Simulation summary

diamond cubic elemental silicon, selenium substitutional, ground-state configuration in each charge state by DD-r²SCAN => transition level above valence band (+1/0) 0.82 eV, pressure coefficient of the transition level's height above the valence band (+1/0) -8 meV/GPa, pressure coefficient of the transition level's depth below the conduction band (+1/0) -9 meV/GPa; vs measured: Si (Fd-3m): defect level below the conduction band = 306.7 meV, or 0.3067 eV (for Se, donor, optical ionisation energy)
non-polar orthorhombic (Pbcn) HfO2 with Y on 6.25% of the cation sites and compensating vacancies on 1.56% of the O sites, with the dopants filling adjacent cation planes in turn, normal to the polar phase's b axis, unstrained Hf30Y2O63 supercell by r²SCAN+rVV10 => effective coordination number of Y 5.3, mean bond length of Y 2.214 Å, effective coordination number of Hf 5.8, mean bond length of Hf 2.079 Å, effective coordination number of O 2.9, mean bond length of O 2.084 Å